PbFeF5 (C2/c) by r2SCAN+U => electron density of states mass 24 m_e, effective density of conduction states at 300 K 2.9e+21 per cm³, distance to the next conduction band of its spin 0.13 eV, hole mass 1.5 m_e, hole density of states mass 2.2 m_e, effective density of valence states at 300 K 8.3e+19 per cm³
Li2Fe4O3F8 (P-1) by r2SCAN+U => electron density of states mass 21 m_e, effective density of conduction states at 300 K 2.4e+21 per cm³, distance to the next conduction band of its spin 0.06 eV, hole mass 3.6 m_e, hole density of states mass 10 m_e, effective density of valence states at 300 K 7.9e+20 per cm³
CsPbPuS₃ (P2₁/m) by r2SCAN+rVV10 => electron density of states mass 9.5 m_e, effective density of conduction states at 300 K 7.3e+20 per cm³, distance to the next conduction band of its spin 0.00 eV, distance to the conduction bottom of the other spin 0.52 eV, hole mass 1.4 m_e, hole density of states mass 2.2 m_e
CsKHgS2 (Cmme) by r2SCAN+rVV10 => electron density of states mass 0.46 m_e, effective density of conduction states at 300 K 7.9e+18 per cm³, distance to the next conduction band 0.32 eV, hole mass 3.5 m_e, hole density of states mass 7.1 m_e, effective density of valence states at 300 K 4.7e+20 per cm³
Fr₅TlF₆ (C2/m) by r2SCAN meta-GGA => electron density of states mass 3.2 m_e, effective density of conduction states at 300 K 1.4e+20 per cm³, distance to the next conduction band 0.29 eV, hole mass 7.9 m_e, hole density of states mass 12 m_e, effective density of valence states at 300 K 1.1e+21 per cm³
K₂TlBr₃ (Immm) by r2SCAN+rVV10 => electron density of states mass 2.6 m_e, effective density of conduction states at 300 K 1e+20 per cm³, distance to the next conduction band 0.03 eV, hole mass 0.95 m_e, hole density of states mass 6.3 m_e, effective density of valence states at 300 K 4e+20 per cm³
GaTiSbO₆ (P4₂nm) by r2SCAN meta-GGA => electron density of states mass 1.3 m_e, effective density of conduction states at 300 K 3.5e+19 per cm³, distance to the next conduction band 0.93 eV, hole mass 1.6 m_e, hole density of states mass 1.6 m_e, effective density of valence states at 300 K 4.9e+19 per cm³
Sr₂CuO₂Se (P4/mmm) by r2SCAN meta-GGA => electron density of states mass 2.0 m_e, effective density of conduction states at 300 K 6.9e+19 per cm³, distance to the next conduction band of its spin 3.51 eV, hole mass 0.94 m_e, hole density of states mass 7.9 m_e, effective density of valence states at 300 K 5.6e+20 per cm³